crystal  symmetry  case  experimental value  theory  remark  result
YBiSnO6  P321  -  -  r2SCAN+rVV10  -  calculated energy band gap 1.8 eV
Fe3Cu2ZnAl4  Pmmm  -  -  DFT (r2SCAN)  -  mean atomic volume 12 Å3/atom
CoSi (016)  P21/c  NSP calculation  -  DFT (r2SCAN)  -  specific surface energy 2.1 J m-2
Mn2Rh3O8H  R-3m  -  -  DFT (r2SCAN)  -  calculated direct gap Eg^dir 0.60 eV
SnV2O5  Cmcm  -  -  r2SCAN+U  -  mean atomic volume 12 Å3/atom
HfMn2B4 (112)  Immm  -  -  DFT (r2SCAN)  -  specific surface energy 2.5 J m-2
TaV2In  Fm-3m  -  -  DFT (r2SCAN)  -  calculated direct gap Eg^dir 0.76 eV
MnCu2  Pbcm  compare: mixture  -  RPBE against the same mixture relaxed again  -  RPBE energy relative to the mixture of competing phases 13 meV atom⁻¹
NiMnTi2N4  I-4m2  -  -  DFT (r2SCAN)  -  mean atomic volume 9 Å3/atom
Rh3Ir2O7  P3  -  -  DFT (r2SCAN)  -  mean atomic volume 11 Å3/atom
BaCr2SnS5  I4/mmm  -  -  DFT (r2SCAN)  -  formation energy -1.0 eV atom⁻¹
Y3RuSb4  R-3m  -  -  r2SCAN+rVV10  -  ρ_calc 6.65 g/cm3; ΔE vs. competing phases 94 meV atom⁻¹; E_coh per atom 4.88 eV atom⁻¹; total DOS at the Fermi energy 0.42 per eV per atom
Ba2GaSe3  Pma2  -  -  DFT (r2SCAN)  -  formation energy -1.8 eV atom⁻¹
SrGa2GeSiO8  P-1  -  -  DFT (r2SCAN)  -  formation energy -2.5 eV atom⁻¹
Fe2O3  I41/amd  -  Fe2O3 (γ, defect spinel, Fd-3m): saturation moment per atom 0.5 μB  r2SCAN+U  -  magnetization M 1.0 Bohr magnetons per atom
Bi2CrS4  Pm  -  -  r2SCAN+rVV10  the magnetic order is undecided  max. atomic moment 2.76 μB; saturation magnetization 0.08 T; absolute value of the spin polarization at EF 1 %; energy of the lowest non-ferromagnetic order relative to the ferromagnetic state -3 meV per magnetic atom